Computed values

| Crystal | Space group | Case | Method | Energy difference ΔE with respect to the unstrained lattice [meV per atom] | Mean biaxial stress (tension positive) [GPa] |
|---|---|---|---|---|---|
| Ga2Al2B3As7 | R3m, No. 160 | -1.5% (0001) biaxial strain | PET-OMAD-S (machine-learned potential) | 5.022 | -2.874 |